Computed values

crystal	case	functional	remark	average bond length of Nb [angstrom]
tetragonal (P42/nmc) HfO2 with Y on 6.25% of the cation sites and Nb on 6.25% of the cation sites	clamped to the polar phase's (001) plane at -2% biaxial strain, in its own lowest orientation, one quasi-random Hf28Y2Nb2O64 cell	r2SCAN+rVV10	the tetragonal cell is distorted, and is tetragonal only on average	1.911